Q: What does r2SCAN meta-GGA give for VBO4 (I4_1/amd)?
A: The theoretical density is 4.40 g cm⁻³, the energy relative to the most stable decomposition products is 164 meV/atom and the cohesive energy of the solid is 6.05 eV per atom.

Task: estimate the r2SCAN meta-GGA result for CsB2PO6 (Pna21) (no spin).
Answer: heat of formation -2.48 eV per atom

Q: What does r2SCAN meta-GGA give for Pd2AgCd (I4/mmm) (spin-orbit: if heavy)?
A: The r2SCAN resistivity of a square wire of width 8 nm at room temperature, including any spin-orbit correction is 16.1 μΩ-cm.

Task: estimate the r2SCAN meta-GGA result for a (103) slab of Sc4BiSi2O4 (I4/mmm).
Answer: surface energy per unit area 0.90 J/m^2

Task: estimate the r2SCAN+rVV10 result for Sr2GeI2 (P21/m) (temperature: 300).
Answer: largest principal value of the r2SCAN BTE lattice thermal conductivity tensor at room temperature 1.52 W m⁻¹ K⁻¹, κ_L (avg., isotopically pure, 300 K, r2SCAN-BTE) 0.99 W m⁻¹ K⁻¹, fractional four-phonon contribution to the inverse lifetime of heat-carrying phonons at room temperature from Boltzmann transport theory at the r2SCAN level 8.9 %, mean free path above which phonons carry half of the heat at room temperature (Boltzmann transport, r²SCAN) 12.6 nm, κ_ph,a (300 K, r2SCAN BTE) 0.83 W m⁻¹ K⁻¹ and κ_L along b at room temperature (r2SCAN, phonon BTE) 1.52 W m⁻¹ K⁻¹

Q: What does HSE06 hybrid DFT give for Pt3SeS2 (P4_2/mmc)?
A: The calculated energy band gap is 1.50 eV.

Q: What does r2SCAN+rVV10 give for Th3LaTe4 (P4/mmm)?
A: The average volume per atom is 28.8 A^3/atom.

Q: What does r2SCAN+rVV10 give for indium monotelluride (InTe) (Pm-3m)?
A: The shear modulus is 6 GPa and the elastic modulus is 18 GPa.

Task: estimate the r2SCAN meta-GGA result for AuGdO3 (Pbcm).
Answer: shear modulus 56 GPa and elastic modulus 146 GPa

Task: estimate the DD-r2SCANH with spin-orbit coupling result for InBa2LiTe3 (P3m1).
Answer: calculated energy band gap 2.19 eV

Task: estimate the r2SCAN meta-GGA result for Zr3N2 (Immm).
Answer: bulk modulus B 193 GPa

Q: What does r2SCAN meta-GGA give for Pa2HfSnN4 (P4/mmm)?
A: The theoretical density is 9.78 g cm⁻³, the cohesive energy of the solid is 6.66 eV per atom and the density of states at the Fermi energy is 0.285 per eV per atom.